Compound & Space group & Theory & Elastic stiffness c44 [GPa] & Voigt-Reuss-Hill Poisson ratio ν_VRH & Polycrystalline longitudinal sound velocity [km s⁻¹] & Transverse sound velocity v_t of the polycrystalline aggregate [km s⁻¹] & Debye temperature Θ_D from the average sound velocity [K] \\
\hline
AgScSiSe4 & I-4 & PET-OMAD-S (machine-learned potential) & 9.76 & 0.363 & 3.198 & 1.482 & 170.5 \\